DFT results

Compound  Symmetry  Method  R2SCAN gap without the coupling [eV]
C12H16Cl4N2O6Pt  P-1  DFT (r2SCAN)  1.59